Calculated properties

Calculations on a slab cut parallel to the (10-10) plane of Hf2Mn3Fe (about 12 Å thick (on the ordered crystal's own axes), with Co for the outermost Mn) with BLYP yield a magnetic moment of 0.6 μB/atom.
Calculations on the (110) facet of MnFe2PtNi2 (No. 99) (5.6 Å film) with HISS (remark: not the ground state) yield a work function of 4.5 eV.